cadmium iodide CdI2, 2D form / PET-MAD-S 1.6 (machine-learned potential) / lowest zone-center optical phonon frequency (negative if imaginary): 50.68 cm^-1
rhombohedral AgBiAsI in R3m / LDA / enthalpy of formation: -0.17 eV per atom